DFT results

## ordered Zr$_{0.5}$Ti$_{0.5}$Si$_{2}$ (P$\bar{1}$, no. 2), (010) facet, film thickness 5.0 Å
HSEsol results
work function Φ: 4.19 eV

## Mg2La3Ag (P4/mmm), (101) surface, 11.0 Å film
r2SCAN meta-GGA results
work function Φ: 2.81 eV

## Ca3 Ga1 In2 Mg3, thin (10$\bar{1}$0)-oriented layer, roughly 14 angstroms thick, using the ordered phase's crystallographic axes, outermost calcium atoms replaced by strontium
HSE06 hybrid DFT results
work function Φ: 2.94 eV

## Bi2 Hf1 Mg1 Pt2 (I$\bar{4}$2d, no. 122), (110) facet, film thickness 6.8 Å
r2SCAN meta-GGA results
work function Φ: 4.24 eV

## Ca4 Ir1 Zn1 (C2/c, no. 15), (001) facet, film thickness 11.0 Å
DFT (PBEsol) results
work function Φ: 2.89 eV

## Ag4 In2 Zn1 (C2/m, no. 12), (100) facet, film thickness 5.8 Å
BEEF-vdW results
work function Φ: 4.30 eV

## Mo1 N2 V1 (P$\bar{6}$m2, no. 187), (11$\bar{2}$0) facet, film thickness 8.4 Å
DFT (PBEsol) results
work function Φ: 4.35 eV

## Mo4 Nb2 W3 (P$\bar{3}$m1, no. 164), (10$\bar{1}$0) facet, film thickness 7.7 Å
HISS+SOC results
work function Φ: 4.07 eV

## Ti1 W2 (I4/mmm, no. 139), (110) facet, film thickness 11.1 Å
DFT-LDA results
work function Φ: 4.95 eV

## Ba1 Co4 P4 Y1 (P4/mmm, no. 123), (101) facet, film thickness 3.5 Å
DFT (PBEsol) results
work function Φ: 4.47 eV

## Ba1 Ni1 Si1 (P4/nmm, no. 129), (100) facet, film thickness 12.0 Å
optB88-vdW results
work function Φ: 2.26 eV

## Sc2CuGa2 (C2/m), (010) surface, 8.2 Å film
DFT (PBEsol) results
work function Φ: 4.00 eV

## Ru2 Sn3 Ti3 (P$\bar{6}$2m, no. 189), (10$\bar{1}$0) facet, film thickness 12.6 Å
r2SCAN meta-GGA results
work function Φ: 4.17 eV

## Mg2 Zn1 Zr2, thin (001)-oriented layer, roughly 10 angstroms thick, using the ordered phase's crystallographic axes, outermost magnesium atoms replaced by indium
HSE06 hybrid DFT results
work function Φ: 3.77 eV

## Ba1 Cu1 Mn1 Se3 (Cmcm, no. 63), (110) facet, film thickness 7.6 Å
optB88-vdW results
work function Φ: 4.30 eV

## In1 Sc1 Zr1 (P6$_{3}$/mmc, no. 194), (10$\bar{1}$0) facet, film thickness 4.3 Å
HSE06 hybrid DFT results
work function Φ: 3.53 eV

## ordered Hf$_{1.5}$Zr$_{0.5}$CN (C2/m, no. 12), (010) facet, film thickness 8.1 Å
TM results
work function Φ: 3.21 eV

## Hf5 Rh4 Ru1, thin (110)-oriented layer, thickness ~9 Å, Co replacing the outermost Rh atoms
DFT (PBEsol) results
work function Φ: 4.01 eV

## Ag2 Cu3 (P4/mmm, no. 123), (100) facet, film thickness 9.7 Å
HISS results
work function Φ: 4.16 eV

## Co2 Pt1 (C2/m, no. 12), (100) facet, film thickness 3.9 Å
PBEsol+SOC results
work function Φ: 4.80 eV

## Ga1 Pd1 Y2 (P4/mmm, no. 123), (110) facet, film thickness 4.9 Å
DFT (PBEsol) results
work function Φ: 3.34 eV

## Co2 Ga2 Ge1 (P$\bar{3}$m1, no. 164), (10$\bar{1}$0) facet, film thickness 3.4 Å
DFT (PBEsol) results
work function Φ: 4.57 eV

## Ir5Rh4 (I4/mmm), (100) surface, 12.1 Å film
optB88-vdW results
work function Φ: 4.82 eV

## Hf1 N5 Y4 (I4/m, no. 87), (110) facet, film thickness 21.3 Å
optPBE-vdW results
work function Φ: 2.28 eV

## In2 La1 Mg1 Zn1 (I$\bar{4}$m2, no. 119), (100) facet, film thickness 9.0 Å
BLYP results
work function Φ: 2.90 eV

## TiPt8 (I4/mmm), (100) surface, 12.4 Å film
DFT (PBEsol) results
work function Φ: 5.35 eV

## ZrRhCuIn (F-43m), (110) surface, 11.3 Å film
r²SCAN+D3(BJ) results
work function Φ: 4.04 eV

## Al4 Mg1 Pd5 (P4/mmm, no. 123), (101) facet, film thickness 8.9 Å
r2SCAN meta-GGA results
work function Φ: 4.14 eV

## Cu1 Ni1 Sc1 (Cmcm, no. 63), (100) facet, film thickness 7.9 Å
DFT-LDA results
work function Φ: 3.84 eV

## SrAg2Al2 (I4/mmm), (100) surface, 4.3 Å film
SCAN+rVV10 results
work function Φ: 3.41 eV

## Hf4AlP (I422), (100) surface, 9.8 Å film
DFT (PBEsol) results
work function Φ: 3.30 eV

## Al1 Ge1 Sc1 (Cmcm, no. 63), (010) facet, film thickness 19.6 Å
DFT (PBEsol) results
work function Φ: 3.01 eV